compound, symmetry, case, method, remark, formation energy [eV]
Y4ScP5, I4/m, "neutral P interstitial, 30-atom cell, from the pure elements", PBEsol, -, 2.09
Zr2MoAu, P4/mmm, "v_{Mo}^{0} defect, 32-atom cell, from the pure elements", r2SCAN+SOC, -, 1.44
La2Pd4InGe3, P-4m2, "v_{Ge}^{0} defect (4-fold site), 30-atom cell, from the pure elements", HSE06, doubtful: it includes the strain energy of another functional's geometry, 1.90
InGa2N2As, P3m1, "v_{Ga}^{0} defect (next to 4 N), 48-atom cell, from the pure elements", LDA, doubtful: it includes the strain energy of another functional's geometry, 3.71
CaAg11Zn, P-1, "neutral Ag vacancy (next to 9 Ag, 2 Ca and 1 Zn), 26-atom cell, from the pure elements", r2SCAN, -, 0.84
Ti5Ge2Sb, I4/mcm, "Ti_{i}^{0} defect, 32-atom cell, from the pure elements", PET-OMAD-S (machine-learned potential), -, 3.20
ordered Ga0.75Al0.25P0.5As0.5, Fmm2, "As_{P}^{0} defect, 32-atom cell, from the pure elements", PBEsol, -, 0.20
ordered In0.4Al0.6N, R3m, "v_{N}^{0} defect (site 4 of 5), 40-atom cell, from the pure elements", PET-OMat-S (machine-learned potential), -, 3.29
Cd2ZnS2Se, Cm, "v_{S}^{0} defect (next to 4 Cd), 24-atom cell, from the pure elements", PBEsol, doubtful: it relaxed to a cell whose proportions differ from the given one's by over 8%, 2.32
Fr2AgBiCl6, Fm-3m, "v_{Fr}^{0} defect, 30-atom cell, from the pure elements", PET-MAD-S 1.6 (machine-learned potential), -, 2.99
ordered In0.2Ga0.6Al0.2N, R3m, "In_{Ga}^{0} defect (site 3 of 3), 40-atom cell, from the pure elements", MACE-MPA-0 (machine-learned potential), -, 1.50
TiIrCuAl6, P4mm, "v_{Al}^{0} defect (next to 6 Al, 2 Cu and 2 Ir), 36-atom cell, from the pure elements", r2SCAN, -, 1.25
TaGe2, P3112, "neutral Ta vacancy, 27-atom cell, Ge-rich", AM05, doubtful: it includes the strain energy of another functional's geometry, 1.53
MoCo3Si5, I-4m2, "neutral Si-on-Co antisite (next to 8 Si), 36-atom cell, from the pure elements", optPBE-vdW, doubtful: it includes the strain energy of another functional's geometry, 2.92
Y6RuI10, P-1, "v_{Y}^{0} defect (site 2 of 3), 34-atom cell, from the pure elements", PBEsol, doubtful: the cell isn't fully relaxed, 2.10
ordered Cd0.5Zn0.5Se0.5Te0.5, I212121, "Te_{i}^{0} defect, 32-atom cell, from the pure elements", r2SCAN, -, 2.08
KLaTi2O6, Imm2, "K_{La}^{0} defect, 40-atom cell, from the pure elements", HSE06, doubtful: it includes the strain energy of another functional's geometry, 9.16
PbCd5S2Se4, Cm, "Pb_{i}^{0} defect, 36-atom cell, from the pure elements", HSE06, -, 2.01
Sn2GeSi9, Pmm2, "Si_{Ge}^{0} defect, 48-atom cell, from the pure elements", PET-OMat-S (machine-learned potential), -, -0.01
MoBiF6, R-3, "Mo_{Bi}^{0} defect, 32-atom cell, from the pure elements", optB88-vdW, doubtful: it includes the strain energy of another functional's geometry, 1.00
Ti2Pd2Au2InAl, P-4m2, "neutral Al-on-Pd antisite, 32-atom cell, from the pure elements", r2SCAN, -, 1.24
Ag9Ga2Sn, P4/mmm, "v_{Ag}^{0} defect (site 4 of 4), 24-atom cell, from the pure elements", PET-OMAD-S (machine-learned potential), -, 0.58
Co9B2Ge4, I-42m, "v_{B}^{0} defect, 30-atom cell, from the pure elements", PBEsol, -, 2.19
CdFe2O4, I41/amd, "v_{O}^{0} defect, 28-atom cell, from the pure elements", PBEsol, "doubtful: the cells may be in different spin or electronic states, so their differences needn't come from the stated change", 2.77
Ni2Sn3, P63/mmc, "v_{Sn}^{0} defect (10-fold site), 30-atom cell, Sn-rich", SevenNet-0 (machine-learned potential), -, 1.17
ordered La7In0.5Al0.5, P4/mmm, "O_{i}^{0} defect, 32-atom cell, from the pure elements", PBEsol, -, -5.45
La12Y3Sc, P4/mmm, "La_{i}^{0} defect, 32-atom cell, from the pure elements", MS1, doubtful: it includes the strain energy of another functional's geometry, 1.51
Co5Pt6Ni, Immm, "neutral Pt vacancy (next to 7 Co, 1 Ni and 4 Pt), 36-atom cell, from the pure elements", r2SCAN, -, 1.95
HfNbRh6, P4/mmm, "Hf_{Nb}^{0} defect, 32-atom cell, from the pure elements", PBEsol, -, -0.69
FeAg2CuO4, P2/m, "neutral O interstitial, 32-atom cell, from the pure elements", N12, doubtful: it includes the strain energy of another functional's geometry, 2.89
Ga8NP7, R3, "v_{Ga}^{0} defect (site 4 of 4), 32-atom cell, from the pure elements", r2SCAN+D3(BJ)-ATM, -, 4.16
Pt12Pd3Ga, P4/mmm, "v_{Pd}^{0} defect (site 1 of 2), 32-atom cell, from the pure elements", PBEsol, -, 0.98